We ran AM05 on PdAu (P-6m2) and found that its theoretical band gap is 0.00 eV. We ran PBE on RuPd (P-3m1) (3 + 3 superlattice) and found that its theoretical band gap is 0.00 eV. When TaNbAsP (Pmm2) (1 + 1 superlattice) is calculated with PBEsol, the theoretical band gap is 0.00 eV. When an atomically thin sheet of tungsten disulphide is calculated with LDA (VWN), the theoretical band gap is 1.91 eV.